Calculated properties

We ran transition-state theory on PBEsol with r²SCAN+rVV10's prefactor on a single Cu adatom on the Ta_0.75Zn_0.25 top layer of Ta(110) (remark: not checked against measurements; the added element's arrangement is assumed; the prefactor is assumed, and may be tenfold off) and found that its atomic exchange rate per path, adatom with surface atom, at 25 °C is 0.022 s⁻¹, its atomic exchange rate per path, adatom with surface atom, at 100 °C is 15 s⁻¹, its atomic exchange rate per path, adatom with surface atom, at 250 °C is 26000 s⁻¹ and its atomic exchange rate per path, adatom with surface atom, at 400 °C is 1.6e+06 s⁻¹.